According to DFT-HSE06, La2Cr4Si3GeC2 (No. 107) (remark: doubtful: it includes the strain energy of another functional's geometry) has a mixing energy relative to LaCr2Si2C and LaCr2Ge2C in the P4/mmm structure of 2.472 meV per atom.